When triclinic S6ScTi3 in P-1 is calculated with DFT-r2SCAN, the avg. Bader charge (Sc) is 1.84 e, the avg. Bader charge (Ti) is 1.72 e and the avg. Bader charge (S) is -1.17 e.
We ran DFT-r2SCAN on tetragonal FeRhTi6 in I4/mmm and found that its avg. Bader charge (Ti) is 0.53 e, its avg. Bader charge (Fe) is -1.20 e and its avg. Bader charge (Rh) is -2.00 e.
When Sc2Co3Ge5 in Cmc21 is calculated with DFT-r2SCAN, the avg. Bader charge (Sc) is 1.55 e, the avg. Bader charge (Co) is -0.54 e and the avg. Bader charge (Ge) is -0.30 e.
We ran DFT-r2SCAN on Ce5SmN6 in C2/m and found that its avg. Bader charge (Ce) is 1.77 e, its avg. Bader charge (Sm) is 1.75 e and its avg. Bader charge (N) is -1.77 e.
When monoclinic Ag2BiPd2 in C2/m is calculated with DFT-r2SCAN, the avg. Bader charge (Pd) is -0.28 e, the avg. Bader charge (Ag) is 0.04 e and the avg. Bader charge (Bi) is 0.48 e.
When Ba13Y6F43 in R3 is calculated with DFT-r2SCAN, the avg. Bader charge (Ba) is 1.69 e, the avg. Bader charge (Y) is 2.41 e and the avg. Bader charge (F) is -0.85 e.
When tetragonal La2OSc2Sn2 in I4/mmm is calculated with DFT-r2SCAN, the avg. Bader charge (La) is 1.30 e, the avg. Bader charge (Sc) is 1.53 e, the avg. Bader charge (Sn) is -2.08 e and the avg. Bader charge (O) is -1.50 e.
When orthorhombic Pd3SiY4 in Pmm2 is calculated with DFT-r2SCAN, the avg. Bader charge (Y) is 1.66 e, the avg. Bader charge (Pd) is -1.67 e and the avg. Bader charge (Si) is -1.61 e.
When trigonal F6HgMg2 in P-31m is calculated with DFT-r2SCAN, the avg. Bader charge (Mg) is 1.79 e, the avg. Bader charge (Hg) is 1.40 e and the avg. Bader charge (F) is -0.83 e.
When Cu2GaTe2S in Cc is calculated with DFT-r2SCAN, the avg. Bader charge (Cu) is 0.38 e, the avg. Bader charge (Ga) is 0.83 e, the avg. Bader charge (Te) is -0.37 e and the avg. Bader charge (S) is -0.84 e.
We ran r²SCAN+U on neptunite (Fe2KLiNa2O24Si8Ti2) and found that its avg. Bader charge (K) is 0.90 e, its avg. Bader charge (Na) is 0.90 e, its avg. Bader charge (Li) is 0.90 e, its avg. Bader charge (Fe) is 1.51 e, its avg. Bader charge (Ti) is 2.37 e and its avg. Bader charge (Si) is 3.33 e.
We ran DFT-r2SCAN on orthorhombic Dy2O4SeSi in Pbcm and found that its avg. Bader charge (Dy) is 2.17 e, its avg. Bader charge (Si) is 3.30 e, its avg. Bader charge (O) is -1.59 e and its avg. Bader charge (Se) is -1.27 e.